First-principles data

With PBEsol, we obtain for a (111) slab of YCuSb2 (yttrium copper antimonide) in #129 an E_vac − EF of 4.14 eV.
With r2SCAN, we obtain for GeVO2 in R-3m a chroma of 7, a lightness index L* of 82.6, a CIELAB red–green component of -1, a CIE 1976 colour parameter b* of 7, a lowest plasma energy Ep over electric-field directions of 0.70 eV and an ωp,mid/ωp,max (principal values) of 0.98.
With r2SCAN, we obtain for the (001) surface of TlBH4 in P42/nmc an E_surf of 0.10 J/m².
With r2SCAN+U, we obtain for MgNi2W3O12 (magnesium nickel tungsten oxide) in #13 an average volume per atom of 10.8 Å^3/atom.
Calculations on RbY3Te4 (rubidium yttrium telluride) in #194 with PBEsol yield a K0 of 43 GPa.
With r2SCAN+rVV10, we obtain for the (102) surface of ZnIn2SnP4 in I-42m an E_surf of 0.91 J/m².
Calculations on Nb5Cu4Si4 in I4/m with r2SCAN, for the best-conducting or the mean polarisation (remark: above a zero of ε1 at 0.46 eV that is too damped to count) yield a lowest plasmon resonance energy (max-conductivity or avg. polarization) of 19.61 eV.
With r2SCAN, we obtain for Tm2Ir3Ga9 intermetallic in #63 a ρ_calc of 11.23 g/cm^3, a formation energy ΔEcp relative to the most competing phases of -67 meV/atom and a DOS at EF of 0.25 per eV per atom.